First-principles data

When the MoOI₄ adsorbate on a Mo/Si-terminated (110) slab of tetragonal MoSi₂ is calculated with rev-vdW-DF2, the longest Mo-I bond length in the adsorbate is 3.03 Å and the length of the Mo–O bond in the adsorbed state is 2.17 Å.

When ion-pair production in the gas phase (e + NbBr₅ → NbBr₄⁺ + Br⁻ + e) is calculated with PBE0-D3(BJ)//ωB97X-D3(BJ) (remark: not checked against measurements), the E_th (thermochemical, 0 K) is 6.40 eV.

We ran RPBE on PBEsol geometries on Al-site Ag impurity at the edge dislocation (b = 1/2⟨110⟩) in aluminium in Fm3̄m, no. 225 (b = 1/2⟨110⟩, ξ ∥ ⟨112⟩, (111) glide plane, defect repeated periodically every 9.8 Å along the line) (remark: the same calculation in r2SCAN missed its lab check; may be wrong, to judge by measurements) and found that its binding energy to the dislocation (positive = attractive) is 0.03 eV.

We ran scalar-relativistic r2SCAN on an isolated Be⁰–Ru⁰ atom pair (lowest-energy state found, separate α and β spatial orbitals) and found that its number of spin-up minus spin-down electrons with the atoms 0.9 Å apart is 0.00, its number of spin-up minus spin-down electrons with the atoms 1 Å apart is 0.00, its number of spin-up minus spin-down electrons with the atoms 1.1 Å apart is 2, its number of spin-up minus spin-down electrons with the atoms 1.2 Å apart is 2, its number of spin-up minus spin-down electrons with the atoms 1.3 Å apart is 2 and its number of spin-up minus spin-down electrons with the atoms 1.4 Å apart is 2.

When the aqueous cleavage of the Si-N bond of Si(OPO(OH)2)(OH)2-NHSiH3 (a cluster model of nitride in phosphoric acid) by acid hydrolysis with H3O⁺ (3 additional explicit water molecules, 1 M etchant, associative mechanism) is calculated with r2SCAN-D4/SMD//B3LYP-D4 (remark: this method missed its lab check; ωB97M-V's Si-N barriers are far below those from measured etch rates), the overall free-energy barrier ΔG‡ (25 °C, largest climb from the reactants or any earlier minimum) is 18.9 kJ/mol and the log10 of the Eyring rate constant per bond (s⁻¹) at 25 °C and 1 M etchant is 9.5.

We ran PBEsol + transition-state theory with r2SCAN vibrations on tantalum disilicide in P6₂22, no. 180 (no deviation from stoichiometry) (remark: the same calculation in r2SCAN missed its lab check on diffusion in compounds; a lower path may exist) and found that its in-plane (basal) diffusion activation energy Q of Si at 300 °C (net atomic transport, not tracer) is 2.63 eV, its log10 D of Si (D in cm²/s, net transport, not tracer) at 100 °C, perpendicular to the c axis is -37.3, its log10 D of Si (D in cm²/s, net transport, not tracer) at 300 °C, perpendicular to the c axis is -25.0 and its log10 D of Si (D in cm²/s, net transport, not tracer) at 400 °C, perpendicular to the c axis is -21.5.

When tBuOH adsorbed on bare W(110) (non-dissociative adsorption, θ = 0.88 nm⁻²) is calculated with r2SCAN+rVV10, the deformation energy of the surface is 0.11 eV, the E_def(adsorbate) is 0.10 eV, the adsorbate-surface interaction energy relative to the deformed fragments is -1.42 eV and the nonlocal dispersion contribution to the adsorption energy is -0.43 eV.

We ran r2SCAN-D4//PBE0-D3(BJ) on the gas-phase reaction Al(N(CH3)2)2(iPr-amd) → AlH(N(CH3)2)(iPr-amd) + CH3NCH2 (iPr-amd: N,N'-diisopropylacetamidinate) (remark: the same calculation in ωB97M-V missed its lab check on main-group barriers) and found that its ΔH‡ at 298 K for one step is 202.5 kJ/mol.

When HfIrSn in P-62m (r2SCAN structure) is calculated with r²SCAN, the average carrier speed at the Fermi level is 6.60 ×10⁵ m/s.

We ran r2SCAN + T-matrix and Boltzmann transport on P on Al's site in alpha-Al2O3 in R-3c (charge -2, P relaxed off the site, no free-carrier scattering, 1e20 defects/cm³) (remark: this method missed its lab check on dopants that give free carriers; the defect's scattering is probably a little low) and found that its average phonon-defect scattering rate at 2 THz due to force-constant changes only is 2.4 ns⁻¹, its average phonon-defect scattering rate at 3 THz due to force-constant changes only is 14 ns⁻¹, its average phonon-defect scattering rate at 4 THz due to force-constant changes only is 78 ns⁻¹, its average phonon-defect scattering rate at 6 THz due to force-constant changes only is 290 ns⁻¹, its average phonon-defect scattering rate at 8 THz due to force-constant changes only is 260 ns⁻¹ and its average phonon-defect scattering rate at 12 THz due to force-constant changes only is 240 ns⁻¹.

We ran rev-vdW-DF2 on the reaction AlCpI2* → AlI2* + (Cp)* on Al-terminated θ-CuAl2(001) (remark: this method missed its lab check) and found that its apparent activation energy relative to the gas-phase reactant is -1.66 eV.

We ran rev-vdW-DF2 on r2SCAN+rVV10 geometries on one Cl2 molecule in P-doped amorphous SiO2 (PSG) with eight Si atoms for every P atom (simulation cell Si₃₂P₄O₇₄) (energetically preferred site in one glass model, centered 3.14 Å from the nearest atom of the unperturbed network, closest approach Cl–O at 2.94 Å) (remark: not checked against measurements; the glass is a bond-switching model) and found that its dissolution energy (referenced to the free gas, negative if favorable) is -0.42 eV.

When the appearance of H⁺ from gaseous ZrH₃ under electron impact (co-products: ZrH₂ + 2 e⁻) is calculated with r2SCAN-D4//ωB97X-D3(BJ) (remark: not checked against measurements), the E_th (thermochemical, 0 K) is 16.58 eV.

We ran rev-vdW-DF2//r2SCAN+rVV10 on the reaction Ge (second layer) + Si (top layer) → Ge (top layer) + Si (second layer) (direct exchange between the top two layers; the two bonded atoms swap places directly, with no adatom or vacancy to help) on Cl-covered Si(001)-2×1, strained by −3.0% in its plane (surface cell area 2.22 nm²) (remark: not checked against measurements) and found that its reaction energy (ΔE_rxn) is 0.31 eV.

We ran ωB97M-V/SMD//B3LYP-D4 on the aqueous cleavage of the Si-Si bond of Si(BH3⁻)(SiH3)(OH)-SiH3 (a cluster model of silicon with boron) by OH⁻ (3 further explicit waters, etchant at 1 mol/L, associative path) (remark: this method missed its lab check; continuum solvation is poor at so high a charge) and found that its overall free-energy barrier ΔG‡ (25 °C, largest climb from the reactants or any earlier minimum) is 73.6 kJ/mol, its log10 of the Eyring rate constant per bond (s⁻¹) at 25 °C and 1 M etchant is -0.1 and its log k_2 (Eyring, per bond, k_2 in M⁻¹ s⁻¹, 25 °C, infinite dilution) is -0.1.

When Co at the coincidence interface of Ir(111) with Si-terminated 3C-SiC(111) (one solute atom per 0.77 nm², matched at 4:3 surface cells, rotated by 30°, SiC strained by 1.9% and 1.9%) is calculated with r²SCAN (remark: not checked against measurements; an idealized interface, with no sites tried inside the SiC; the conductor would break within itself first; includes a transfer of charge that parted faces wouldn't have), the free-surface segregation energy of a solute from a substitutional site in bulk Ir to the SiC fracture surface (negative if bound) is 0.46 eV.

We ran optB88-vdW//r2SCAN+rVV10 on HfI4 adsorbed on β-Si₃N₄(0001) surface with OH and NH densities of 6.0 and 6.0 nm⁻², respectively (1.50 nm² surface unit cell) (remark: not checked against measurements; includes a surface proton's move; the slab has a lower form) and found that its energy change on adsorption of the intact molecule (negative if bound) is -1.58 eV.

We ran r2SCAN+rVV10 on wz-GaN with a cation-site In concentration of 33.3% ((0001) film, ε_xx = ε_yy = +3%, single SQS cell (Ga₃₂In₁₆N₄₈), lowest unconstrained switching pathway found, 48 f.u. switched) (remark: not checked against measurements) and found that its polarization switching barrier is 96.3 meV per formula unit.

When the surface reaction RuF₅(ads) + SiI₃(ads) → RuF₄(ads) + SiFI₃(ads) on the Ru/Si-terminated (110) surface of CsCl-type RuSi is calculated with RPBE//rev-vdW-DF2 (remark: this method puts whole depositions too far uphill), the reaction energy E_rxn, non-interacting separate adsorbates is 0.58 eV.

We ran BEEF-vdW on rescaled rev-vdW-DF2 geometries on substitutional Ta at the Zr site 4.3 Å below the Si-terminated ZrSi₂(021) surface (axes c < a < b) (remark: the same calculation in rev-vdW-DF2 missed its lab check on pure metals) and found that its substitution energy of Ta for Zr relative to bulk Ta and bulk Zr is 1.00 eV and its energy change on moving the impurity to this site from an equivalent site 4.6 Å below the surface is -0.01 eV.

We ran r²SCAN on N on O's site in amorphous In-Ga-Zn oxide (In:Ga:Zn = 2:3:1) (mean over sites) (remark: a learned potential made the glass; not checked against measurements, and a related check on crystals missed; a single hole may be bound too weakly) and found that its transition level ε(+/0) measured down from the CBM is 0.82 eV, its transition level ε(0/-) measured down from the CBM is 0.84 eV, its transition level ε(+/0) measured from the VBM is 0.71 eV and its transition level ε(0/-) measured from the VBM is 0.68 eV.

We ran r2SCAN+rVV10 on the reaction [C4H9S]* + Mo(PhEt)2 → [C4H9S]Mo(PhEt)* + PhEt (Mo(PhEt)2 = bis(ethylbenzene)molybdenum) at a full inhibitor layer of butanethiol (bound by BuSH → C4H9S* + ½ H2; 5.6 per nm²) on bare (100) face of TiN (1.78 nm² surface unit cell) (remark: not checked against measurements; a structure isn't fully relaxed; from a constrained structure, not a true saddle; its electronic state is in doubt; the reference layer relaxed to a lower form) and found that its energy of the transition state with respect to the separated reactants is 5.43 eV.

We ran scalar-relativistic r2SCAN on an isolated Al⁰–In⁰ atom pair (lowest-energy state found, separate α and β spatial orbitals) and found that its expectation value of S² at a separation of 0.2 Å is 2.01, its expectation value of S² at a separation of 0.25 Å is 2.01, its expectation value of S² at a separation of 0.3 Å is 2.00, its expectation value of S² at a separation of 0.35 Å is 0.00, its expectation value of S² at a separation of 0.4 Å is 0.00 and its expectation value of S² at a separation of 0.45 Å is 0.00.

When an O atom (bonded to 3 In and 1 Ga; 2.77 Å from the defect) at an O vacancy holding one H (charge +1; as H on metal; the missing O was bonded to 2 In and 2 Ga; nearest metals In at 2.2 Å, Ga at 2.4 Å, Ga at 2.4 Å, In at 2.8 Å and Ga at 3.4 Å) in amorphous ternary oxide containing indium and gallium in a mole ratio of 1 to 1 is calculated with r²SCAN (remark: not checked against measurements; a learned potential made the glass; without the cell's charged background, about 0.2 eV higher per unit of positive charge; with the core hole its sign may differ), the initial-state O 1s core-level binding energy shift relative to the O average in the defect-free film is -0.40 eV and the O 1s binding energy shift in the initial-state approximation, relative to the same atom without the defect is -0.08 eV.